First-principles data

crystal  space group  method  result
Zr2Zn2AlIn3  Fmmm, orthorhombic  PET-OMat-S (machine-learned potential)  bulk modulus B 87 GPa
LiTiPdGa  F-43m  SOGGA  C44 116.6 GPa; Poisson's ratio (Voigt–Reuss–Hill average) 0.271; longitudinal acoustic velocity (polycrystalline average) 5.741 km s⁻¹; polycrystalline shear wave velocity 3.219 km s⁻¹; Debye temperature from elastic constants 444.9 K